Simulation summary

B2 CoAl | EAM (force field) | isotropic shear modulus μ (Hill approximation) 30.33 GPa | VRH-averaged elastic modulus E 84.50 GPa | stiffness matrix element C11 140.6 GPa | stiffness matrix element C12 126.8 GPa | stiffness matrix element C44 71.42 GPa; vs experiment: Young's modulus = 300 GPa
Y2Zr2O5Se2 in I4/mmm, tetragonal, P = 4 GPa | DFT-PBEsol | calculated minimum direct energy gap 1.403 eV
Li2TaNbO6 in C2, monoclinic, -0.75% (001) biaxial strain | DFT-PBE | distance from tantalum to the furthest atom in its first coordination sphere 2.050 angstrom | lattice strain perpendicular to the (001) planes -0.383 %
CsGeI2Br in Pmmm, orthorhombic | DFT-PBEsol | lattice constant a 4.333 angstrom | b 5.461 angstrom | cell length c 7.949 angstrom | volumetric mass density 4.761 g/cm3 | average nearest-neighbor distance 3.085 angstrom | shortest center-to-vertex distance in the I coordination polyhedron 2.996 angstrom
Cr4MoCAs4 in P3m1, trigonal | revPBE | calculated VBM–CBM gap 0.00 eV
In4Al2P3Sb3 in P3m1, trigonal | DFT-PBEsol | V/N 28.1 Å^3/atom
PbCd4S4Se in I-4m2, tetragonal, +3% (100) biaxial strain | PBE+D3 | CBM effective mass 0.20 mₑ
LiIn2Ge2 in I41/amd, tetragonal | rSCAN | calculated VBM–CBM gap 0.00 eV
tetragonal LaVO4 in I41/amd, tetragonal | DFT (LDA) | CBM effective mass 1.05 mₑ
Ca2SrP2O8 in R-3m, +2.4% uniaxial strain along [0001] | PET-OMAD-S (machine-learned potential) | total energy per atom referenced to zero strain 3.624 meV/atom | uniaxial stress (+ tensile, − compressive) 3.977 GPa
fluorite-type BaCl2, [001] axis strained by +1.5%, remaining dimensions unchanged | GW (G0W0@PBE) | calculated minimum direct energy gap 7.752 eV
Dy4Fe3C5 in C2/m, monoclinic | DFT-PBE | lattice constant a 11.17 angstrom | b 3.726 angstrom | cell length c 9.483 angstrom | lattice parameter β (conventional cell) 114.6 °